- diamond-cubic Ge (Fd-3m, no. 227), C_Ge–As_Ge center, net magnetization 1 μB (q = 0), 0 μB (q = -1): HSE06 hybrid DFT (remark: the pair isn't bound at some charges; such values missed their lab check) reorganization energy in charge state 0, from the optimized geometry of charge state -1 0.13 eV, Huang-Rhys parameter for charge state 0, from the relaxed geometry of charge state -1 6.3, effective phonon energy at charge 0, 0/-1 configuration coordinate 21 meV, reorganization energy in charge state -1, from the optimized geometry of charge state 0 0.12 eV, Huang-Rhys parameter for charge state -1, from the relaxed geometry of charge state 0 5.7, effective phonon energy at charge -1, 0/-1 configuration coordinate 21 meV
- beta-Si₃N₄, Tc_Si defect, net magnetization 2 μB (q = +1), 1 μB (q = 0): HISS (remark: such values missed their lab check) reorganization energy in charge state +1, from the optimized geometry of charge state 0 0.64 eV, Huang-Rhys parameter for charge state +1, from the relaxed geometry of charge state 0 9.0, effective phonon energy at charge +1, +1/0 configuration coordinate 59 meV, reorganization energy in charge state 0, from the optimized geometry of charge state +1 0.65 eV, Huang-Rhys parameter for charge state 0, from the relaxed geometry of charge state +1 9.1, effective phonon energy at charge 0, +1/0 configuration coordinate 59 meV
- periclase (MgO), Cr_Mg defect, net magnetization 2 μB (q = +2), 3 μB (q = +1): HISS (remark: such values missed their lab check) reorganization energy in charge state +2, from the optimized geometry of charge state +1 1.27 eV, Huang-Rhys parameter for charge state +2, from the relaxed geometry of charge state +1 16, effective phonon energy at charge +2, +2/+1 configuration coordinate 76 meV, reorganization energy in charge state +1, from the optimized geometry of charge state +2 1.33 eV, Huang-Rhys parameter for charge state +1, from the relaxed geometry of charge state +2 17, effective phonon energy at charge +1, +2/+1 configuration coordinate 74 meV
- hexagonal GaN, Mg_Ga–Be_Ga center, net magnetization 1 μB (q = +1), 0 μB (q = 0): DD-r2SCAN (remark: one charge is never the lowest (negative U); the spin is unsure; from an extrapolated curve; such values missed their lab check) reorganization energy in charge state +1, from the optimized geometry of charge state 0 1.10 eV, Huang-Rhys parameter for charge state +1, from the relaxed geometry of charge state 0 20
- tetragonal rutile SnO₂, Hg_Sn defect, net magnetization 2 μB (q = 0), 1 μB (q = -1): r2SCAN meta-GGA (remark: such values missed their lab check) reorganization energy in charge state 0, from the optimized geometry of charge state -1 0.65 eV, Huang-Rhys parameter for charge state 0, from the relaxed geometry of charge state -1 12, effective phonon energy at charge 0, 0/-1 configuration coordinate 41 meV, reorganization energy in charge state -1, from the optimized geometry of charge state 0 0.70 eV, Huang-Rhys parameter for charge state -1, from the relaxed geometry of charge state 0 13, effective phonon energy at charge -1, 0/-1 configuration coordinate 42 meV
- wurtzite AlN (P63mc), Al on N's site, net spin 2 μB at charge +2 and 3 μB at charge +1: HSE06 hybrid DFT (remark: such values missed their lab check) reorganization energy in charge state +2, from the optimized geometry of charge state +1 1.07 eV, Huang-Rhys parameter for charge state +2, from the relaxed geometry of charge state +1 28, effective phonon energy at charge +2, +2/+1 configuration coordinate 33 meV, reorganization energy in charge state +1, from the optimized geometry of charge state +2 1.34 eV, Huang-Rhys parameter for charge state +1, from the relaxed geometry of charge state +2 41, effective phonon energy at charge +1, +2/+1 configuration coordinate 29 meV
- alpha-quartz SiO2 (P3221), interstitial B, net spin 1 μB at charge 0 and 0 μB at charge -1, in a metastable form at charge 0: r2SCAN meta-GGA (remark: one charge is never the lowest (negative U); such values missed their lab check) reorganization energy in charge state 0, from the optimized geometry of charge state -1 1.43 eV, reorganization energy in charge state -1, from the optimized geometry of charge state 0 1.86 eV
- α-Al₂O₃, Hᵢ–Hf_Al center, spin state with total moment 0 μB for defect charge +2 and 1 μB for defect charge +1, metastable form of the defect at charge +1: DD-r2SCAN (remark: one charge is never the lowest (negative U); the pair isn't bound at some charges; such values missed their lab check) reorganization energy in charge state +2, from the optimized geometry of charge state +1 1.19 eV, Huang-Rhys parameter for charge state +2, from the relaxed geometry of charge state +1 15, effective phonon energy at charge +2, +2/+1 configuration coordinate 68 meV, reorganization energy in charge state +1, from the optimized geometry of charge state +2 1.21 eV, Huang-Rhys parameter for charge state +1, from the relaxed geometry of charge state +2 16, effective phonon energy at charge +1, +2/+1 configuration coordinate 66 meV
- InGaZnO₄ (P2/m, no. 10), W_In–Hf_In center, with cation order, pair on In (6×O, ⟨d⟩ = 2.19 Å) and In (6×O, ⟨d⟩ = 2.19 Å), m = 1 μB (q = +3), 2 μB (q = +2), metastable structure for q = +3: r2SCAN meta-GGA (remark: the pair isn't bound at some charges; from an extrapolated curve; such values missed their lab check) reorganization energy in charge state +2, from the optimized geometry of charge state +3 0.76 eV, Huang-Rhys parameter for charge state +2, from the relaxed geometry of charge state +3 19
- 4H-SiC, Fᵢ–Al_Si center, Si(h) site, total magnetization 0 μ_B (q = 0) and 1 μ_B (q = -1), metastable structure at q = 0: r2SCAN meta-GGA (remark: a lower electronic state was found; one charge is never the lowest (negative U); such values missed their lab check) reorganization energy in charge state 0, from the optimized geometry of charge state -1 1.46 eV
- diamond cubic Si, N_Si–Ge_Si center, net magnetization 1 μB (q = 0), 0 μB (q = -1): r2SCAN meta-GGA (remark: such values missed their lab check) reorganization energy in charge state 0, from the optimized geometry of charge state -1 0.26 eV, Huang-Rhys parameter for charge state 0, from the relaxed geometry of charge state -1 15, effective phonon energy at charge 0, 0/-1 configuration coordinate 17 meV, reorganization energy in charge state -1, from the optimized geometry of charge state 0 0.17 eV, Huang-Rhys parameter for charge state -1, from the relaxed geometry of charge state 0 11, effective phonon energy at charge -1, 0/-1 configuration coordinate 16 meV
- A-La₂O₃, N_O defect, spin state with total moment 0 μB for defect charge +1 and 1 μB for defect charge 0, metastable form of the defect at charge 0: DD-r2SCAN (remark: one charge is never the lowest (negative U); such values missed their lab check) reorganization energy in charge state +1, from the optimized geometry of charge state 0 1.16 eV, Huang-Rhys parameter for charge state +1, from the relaxed geometry of charge state 0 47, effective phonon energy at charge +1, +1/0 configuration coordinate 20 meV, reorganization energy in charge state 0, from the optimized geometry of charge state +1 1.14 eV, Huang-Rhys parameter for charge state 0, from the relaxed geometry of charge state +1 46, effective phonon energy at charge 0, +1/0 configuration coordinate 20 meV